the study of adsorption in the RPA (on RPBE's orbitals and structures) gives the (10-1) surface of Sc2ZrMoN4 (P2/c) (sites: 2) an energy of on-top CO relative to the most favourable alternative site in the random-phase approximation of -0.63 eV.
HSEsol predicts that tetragonal double perovskite Sr2GaSbO6 has a magnetic moment of 0.00 Bohr magnetons per atom.